Simulation summary

CoPtNi2 (P4/mmm, tetragonal), Fe_Ni center, 12.5% Fe / DFT (PBEsol) / lattice constant a 3.613 Å / lattice constant c 3.606 Å / mean distance from the doped site to its 12 nearest neighbours 2.556 Å / change in volume per atom 0.487 %
HfGeSi2O8 (Immm, orthorhombic), neutral V_O center (next to 2 Si), 36-atom cell / TM / calculated widest gap near the Fermi level 0.985 eV / calculated gap between filled and empty levels 0.985 eV
SrLaAsSe (R3m, rhombohedral), P_Se center, 1 in 7 / BLYP (remark: doubtful: it includes the strain energy of another functional's geometry) / substitution energy 2.5 eV
B2 PdAl (Pm-3m, cubic), Ga_Al center, 1 in 16 / DFT (PBEsol) / substitution energy 0.6 eV
Ti4RuNi3Si4 (Pm) / DFT (r2SCAN) / lattice constant a 6.187 Å / lattice constant b 3.666 Å / lattice constant c 7.058 Å
TaSn2S3Se3 (P3m1), Br substituting for Se (site 1 of 3), 16.7% Br / HSE06+D3(BJ) / density of states within about 0.4 eV of the Fermi level 0.241 states/eV per atom
alpha-Sr2VO4(1 0 0) surface (I4/mmm, tetragonal), 7.6 Å film / vdW-DF / magnetic moment 0.1 μB/atom
Ru4FeGa5(1 1 0) surface (P4/mmm, tetragonal), 6.3 Å film / HSEsol (remark: doubtful) / work function 4.9 eV
Ta2WB6 (R-3m) / MN12-SX / calculated band gap 0.0 eV
Ca2Rh (I4/mcm, tetragonal) / DFT (r2SCAN) / lattice constant a 7.010 Å / lattice constant c 6.269 Å
Yb4Bi3 (I-43d, cubic), neutral C_i center, 28-atom cell / hybrid DFT (HSE06) / density of states within about 0.4 eV of the Fermi level 0.596 states/eV per atom
W2B (I4/mcm, tetragonal), Bi_W center, 1 in 16 / r2SCAN+SOC / substitution energy 5.9 eV
La3Ga3Al8 (Immm), Sn substituting for Ga (10-fold site), 1 in 9 / hybrid DFT (HSE06) / density of states within about 0.4 eV of the Fermi level 0.298 states/eV per atom
In6GaNAs6 (P1, triclinic), neutral V_As center (site 5 of 6), 42-atom cell / hybrid DFT (HSE06) / calculated gap between filled and empty levels 0.000 eV
LiTaRuSi(1 1 0) surface (F-43m, cubic), 10.6 Å film / vdW-DF-cx / work function 3.4 eV
LaAgF4 (P4/mmm), (101) surface, 13.2 Å film / SG4 / calculated smallest direct gap 2.881 eV
MgCo6P4 (P-6m2, hexagonal) / r2SCAN+SOC / density of states within about 0.4 eV of the Fermi level 0.543 states/eV per atom
Ti4Fe5Ga (P4/mmm), (110) surface, 4.1 Å film / DFT (r2SCAN) (remark: doubtful) / work function 4.1 eV
Mg2YSi2 (P2/m, monoclinic), Sn_Si center, 1 in 12 / DFT (r2SCAN) / lattice constant a 4.202 Å / lattice constant b 4.188 Å / lattice constant c 5.828 Å / mean distance from the doped site to its nearest neighbour 2.468 Å / change in volume per atom 2.113 %
MgCu8In3 (P3m1, trigonal), neutral V_In center (next to 12 Cu, 3 In and 1 Mg), 36-atom cell / vdW-DF-cx / density of states within about 0.4 eV of the Fermi level 0.328 states/eV per atom
NbWAlC (P-3m1, trigonal) / optB86b-vdW / density of states within about 0.4 eV of the Fermi level 0.423 states/eV per atom
In2ZrI6 (R-3) / rVV10 / electron effective mass 1.54 m_e
Rb5H3Cl2 (C2/m, monoclinic) / TASK / calculated band gap 6.0 eV
Hf2Ti3CN4 (I4mm, tetragonal), Zr_Hf center (next to 1 C and 5 N), 25% Zr / DFT (r2SCAN) / lattice constant a 3.108 Å / lattice constant c 22.03 Å / mean distance from the doped site to its 6 nearest neighbours 2.236 Å / change in volume per atom 0.574 %